Computed values

According to DFT-r2SCAN, Ge1 Hf1 Rh2 in I4/mmm has a crystallographic density D$_x$ of 12.39 g/cm3, a cohesion energy of 6.12 eV per atom and a density of states at the Fermi level of 0.209 per eV per atom.

According to DFT-r2SCAN, As1 B3 Ca9 O9 Sb2 in P6$_3$/mcm has a crystallographic density D$_x$ of 3.33 g/cm3, an E$_{hull}$ (compound itself excluded from the hull) of 4 meV/atom and a cohesion energy of 5.56 eV per atom.

At the DFT-r2SCAN level, In7 O12 Sc1 in R3 shows a crystallographic density D$_x$ of 6.84 g/cm3, an E$_{hull}$ (compound itself excluded from the hull) of 30 meV/atom and a cohesion energy of 4.82 eV per atom.

At the r2SCAN+rVV10 level, As4 Bi3 O16 Y1 in P-4 shows a crystallographic density D$_x$ of 7.16 g/cm3, an E$_{hull}$ (compound itself excluded from the hull) of 0 meV/atom and a cohesion energy of 4.70 eV per atom.

According to r2SCAN+rVV10, Co3 P1 Si2 Ta2 Ti1 in Imm2 has a crystallographic density D$_x$ of 8.82 g/cm3, an E$_{hull}$ (compound itself excluded from the hull) of 125 meV/atom and a cohesion energy of 6.22 eV per atom.

At the DFT-r2SCAN level, Ga1 La1 O6 Sn1 Sr1 in P2$_1$ shows a crystallographic density D$_x$ of 6.76 g/cm3, an E$_{hull}$ (compound itself excluded from the hull) of 20 meV/atom and a cohesion energy of 5.59 eV per atom.

According to DFT-r2SCAN, Ge3 La5 in P6$_3$/mcm has a crystallographic density D$_x$ of 6.17 g/cm3, an E$_{hull}$ (compound itself excluded from the hull) of 45 meV/atom, a cohesion energy of 4.72 eV per atom and a density of states at the Fermi level of 0.68 per eV per atom.

At the DFT-r2SCAN level, Al1 Ca1 O4 Rh1 in Pnma shows a crystallographic density D$_x$ of 5.46 g/cm3, an E$_{hull}$ (compound itself excluded from the hull) of 46 meV/atom and a cohesion energy of 5.66 eV per atom.